Q: What does transition-state theory on ωB97M(2)//ωB97M-V with Lindemann falloff give for the gas-phase reaction cyclo[CH(CH2CH3)CH2CH2CH2CH2CH2] → cyclo[C(CH2CH3)CH2CH2CH2CH2CH] + H2 (remark: the same calculation in ωB97M-V missed its lab check on main-group rates)?
A: The log10 of the rate constant in s⁻¹ (300 °C, in 100 Pa of N2) is -27.8.